First-principles data

| Formula | Symmetry | System | Method | E_f [eV] |
|---|---|---|---|---|
| MgZn4O5 | Cm | neutral O vacancy (site 1 of 5), 30-atom cell, from the pure elements | SevenNet-l3i5+D3(BJ) (machine-learned potential) | 4.05 |